1. the transition state in the aqueous cleavage of the Ge-H bond of GeH2(SiH3)-H (a cluster model of SiGe) by F⁻, 3 further explicit waters, etchant at 1 mol/L, direct path with no adduct; at this point: Ge-F forms, Ge-H breaks and H transfer: ωB97M-V/SMD//B3LYP-D4 Ge-H Wiberg bond order (bond to the leaving group) 0.17, intrinsic atomic orbital charge on the central Ge 0.61 e, intrinsic atomic orbital charge on the leaving H -0.22 e, Ge-F Wiberg bond order (forming bond) 0.46